Simulation summary

compound  space group  method  shear modulus (VRH average) [GPa]  VRH Young's modulus [GPa]  Poisson's ratio νH in the Hill approximation  speed of sound (longitudinal, polycrystalline) [km/s]  transverse wave speed cT in a polycrystalline solid [km/s]  θD from the mean sound velocity [K]
orthorhombic Ti2WAu  Ama2  PET-OMAD-S (machine-learned potential)  75.44  197.9  0.312  4.698  2.456  325.9